First-principles data

## Ge2MoSi4W2(010) (C2/m), 6.9 Å thick
GGA-PBEsol results
electron work function: 4.4 eV

## TaNiAl2 (I-4m2), (100) surface, 7.5 Å film
revPBE results
electron work function: 3.8 eV